Calculations on cyclo[C(CH3)CH2CH2CHCH] adsorbed on Ir(100) with RPBE//rev-vdW-DF2 (remark: the same calculation in rev-vdW-DF2 missed its lab check) yield a formation energy ΔEf with respect to gaseous CH4 and H2 of 5.95 eV.